crystal & symmetry & theory & remark & mixing energy relative to MgAg₂GeO₄ and MgCu₂GeO₄ in the I-4 structure [meV atom⁻¹] \\
\hline
MgCuAgGeO4 & I-4 & rSCAN & doubtful: it includes the strain energy of another functional's geometry & 9.940 \\